Calculated properties

* amorphous InGaZnO4 of low density (5.24 g/cm³), O atom (neighbours Zn at 1.86 Å (which has 4 O), Zn at 1.95 Å (4 O), In at 2.05 Å (5 O); 2.39 Å from the defect) at interstitial H (charge 0; as H on metal; nearest metals Zn at 1.8 Å, Ga at 3.1 Å, Zn at 3.2 Å, In at 3.2 Å and In at 3.3 Å): HSE06 on r²SCAN geometries (remark: a learned potential made the glass; this form is never the stable one in HSE06) integrated s spin density within the atom's PAW sphere 0.007 electrons, p component of the local spin magnetization in the PAW sphere 0.132 electrons